Calculated properties

- ordered Hf₀.₅Zr₀.₅SnN₂Cl₂, nanosheet: PBEsol enthalpy of mixing from the two-dimensional end members ZrSnN₂Cl₂ and HfSnN₂Cl₂ of the same structure type 0.170 meV/atom